Simulation summary

| formula | symmetry | system | functional | result |
|---|---|---|---|---|
| Nb2As | No. 139 | - | HISS | wavenumber of the lowest-lying optical phonon at the Brillouin zone centre (negative if imaginary) 81.92 1/cm |
| LaBa3 | No. 225 | - | PBEsol | wavenumber of the lowest-lying optical phonon at the Brillouin zone centre (negative if imaginary) 60.60 1/cm; EPC constant λ 0.332; electron MFP at 300 K 6.431 nm |
| TiZrGe2O8 | No. 71 | at 5 GPa | r²SCAN | wavenumber of the lowest-lying optical phonon at the Brillouin zone centre (negative if imaginary) 54.79 1/cm |
| Ru2HfAs2 | No. 139 | on the lattice of HfRu2P2 | PET-MAD-S 1.6 (machine-learned potential) | wavenumber of the lowest-lying optical phonon at the Brillouin zone centre (negative if imaginary) 101.0 1/cm |
| SnIn7Au4 | No. 215 | - | r²SCAN | wavenumber of the lowest-lying optical phonon at the Brillouin zone centre (negative if imaginary) 52.50 1/cm |
| calcium monoaluminate (CaAl2O4) | No. 63 | - | MACE-MPA-0 (machine-learned potential) | wavenumber of the lowest-lying optical phonon at the Brillouin zone centre (negative if imaginary) -56.91 1/cm |
| Li4NBr | No. 166 | - | PET-MAD-S 1.6 (machine-learned potential) | wavenumber of the lowest-lying optical phonon at the Brillouin zone centre (negative if imaginary) 116.8 1/cm |
| HfVO4 | I41md | - | r²SCAN | wavenumber of the lowest-lying optical phonon at the Brillouin zone centre (negative if imaginary) -157.4 1/cm |
| zincblende indium monoantimonide | - | +2% uniaxial strain along [110], other dimensions held | r²SCAN | wavenumber of the lowest-lying optical phonon at the Brillouin zone centre (negative if imaginary) 167.8 1/cm |
| Hf2V3Mn | R-3m | - | PBEsol | wavenumber of the lowest-lying optical phonon at the Brillouin zone centre (negative if imaginary) 148.0 1/cm |
| strontium metatantalate (SrTa2O6) | No. 12 | +3.6% shear strain between [100] and [010] | PBEsol | wavenumber of the lowest-lying optical phonon at the Brillouin zone centre (negative if imaginary) 101.6 1/cm; one-third of the trace of the high-frequency dielectric tensor 3.898; n_avg (long-wavelength limit, mean over directions) 1.974 |
| Ga6Sr4O12Te | No. 217 | on the lattice of Sr4Al6O12Te | LC-ωPBE | wavenumber of the lowest-lying optical phonon at the Brillouin zone centre (negative if imaginary) -59.91 1/cm |
| Hg2SSe | I-42d | - | PET-OMat-S (machine-learned potential) | wavenumber of the lowest-lying optical phonon at the Brillouin zone centre (negative if imaginary) 22.40 1/cm |
| cubic magnesium dioxide | - | - | HSE06 | wavenumber of the lowest-lying optical phonon at the Brillouin zone centre (negative if imaginary) 228.6 1/cm |
| Sc3ZnAl2 | P4/mmm | +1.5% biaxial strain in the (110) plane | HSEsol | wavenumber of the lowest-lying optical phonon at the Brillouin zone centre (negative if imaginary) 118.1 1/cm |
| K4FrBr5 | No. 71 | - | r²SCAN | wavenumber of the lowest-lying optical phonon at the Brillouin zone centre (negative if imaginary) 21.52 1/cm; one-third of the trace of the high-frequency dielectric tensor 2.468; n_avg (long-wavelength limit, mean over directions) 1.571 |
| A15 wolfram | - | +0.5% uniaxial strain along [110] | GFN1-xTB (tight binding) | wavenumber of the lowest-lying optical phonon at the Brillouin zone centre (negative if imaginary) 43.96 1/cm |
| AlGa2InP4 | No. 160 | - | r²SCAN | wavenumber of the lowest-lying optical phonon at the Brillouin zone centre (negative if imaginary) 54.44 1/cm; one-third of the trace of the high-frequency dielectric tensor 8.904; n_avg (long-wavelength limit, mean over directions) 2.984 |
| CuLiC2 | No. 123 | - | r²SCAN | wavenumber of the lowest-lying optical phonon at the Brillouin zone centre (negative if imaginary) 176.1 1/cm |
| MgCdSi2P4 | I-4 | -2.4% biaxial strain in the (001) plane | r²SCAN | wavenumber of the lowest-lying optical phonon at the Brillouin zone centre (negative if imaginary) 89.33 1/cm |
| Sn2Cu2Ca | No. 12 | -1% uniaxial strain along [001] | r²SCAN | wavenumber of the lowest-lying optical phonon at the Brillouin zone centre (negative if imaginary) 94.96 1/cm |
| AlGaIn2P4 | No. 156 | at 4 GPa | PET-MAD-S 1.6 (machine-learned potential) | wavenumber of the lowest-lying optical phonon at the Brillouin zone centre (negative if imaginary) 45.18 1/cm |
| Al2Mg2S3Te2 | No. 164 | at 4.5 GPa | r²SCAN+D3(BJ) | wavenumber of the lowest-lying optical phonon at the Brillouin zone centre (negative if imaginary) 40.63 1/cm |
| In2Ru | No. 70 | at 3 GPa | r²SCAN | wavenumber of the lowest-lying optical phonon at the Brillouin zone centre (negative if imaginary) 48.22 1/cm |
| Mg2SiGeBi4 | No. 82 | on the lattice of Mg2SiGeSb4 | PBEsol | wavenumber of the lowest-lying optical phonon at the Brillouin zone centre (negative if imaginary) -27.07 1/cm |
| CuW2Ta3 | No. 123 | - | r²SCAN | wavenumber of the lowest-lying optical phonon at the Brillouin zone centre (negative if imaginary) 70.87 1/cm |
| Co2N | Pnnm | - | LDA | wavenumber of the lowest-lying optical phonon at the Brillouin zone centre (negative if imaginary) 117.0 1/cm |
| AlGaBeTe4 | No. 82 | - | r²SCAN | wavenumber of the lowest-lying optical phonon at the Brillouin zone centre (negative if imaginary) 72.82 1/cm |
| Fe3Cu4Ga | P4/mmm | on the lattice of Fe3Co4Ga | PBEsol | wavenumber of the lowest-lying optical phonon at the Brillouin zone centre (negative if imaginary) -70.03 1/cm |
| TaCu3 | I4/mmm | on the lattice of TaNi3 | MACE-MPA-0 (machine-learned potential) | wavenumber of the lowest-lying optical phonon at the Brillouin zone centre (negative if imaginary) 116.3 1/cm |
| BeCa2N2 | No. 139 | - | PBEsol | wavenumber of the lowest-lying optical phonon at the Brillouin zone centre (negative if imaginary) 168.8 1/cm |
| diindium sulfide (In2S) | No. 63 | - | vdW-DF-C09 | wavenumber of the lowest-lying optical phonon at the Brillouin zone centre (negative if imaginary) 37.92 1/cm |